Simulation summary

[r²SCAN+rVV10] C16H16N2O4Se (#15): ΔEf = -0.23 eV atom⁻¹
[DFT-r2SCAN] Pd4PtAu3 (#139): ΔEf = -0.06 eV atom⁻¹
[DFT-r2SCAN] TaV3Mo4 (#47): ΔEf = -0.12 eV atom⁻¹
[DFT-r2SCAN] CeTeO5 (#15): ΔEf = -2.15 eV atom⁻¹
[DFT-r2SCAN] ScMg5Pt6 (#65): ΔEf = -0.99 eV atom⁻¹
[DFT-r2SCAN] La4Ru2Pt (Cc): ΔEf = -0.53 eV atom⁻¹
[DFT-r2SCAN] Zr4PdPt (P4/mcc): ΔEf = -0.65 eV atom⁻¹
[DFT-r2SCAN] RhZn2Ga (#194): ΔEf = -0.37 eV atom⁻¹